Calculated properties

1. Tl₃Fe₅O₉ (C2): r²SCAN magnetic moment 0.00 μB per atom
2. KNiAsO4 (R-3): GGA-PBE magnetic moment 0.00 μB per atom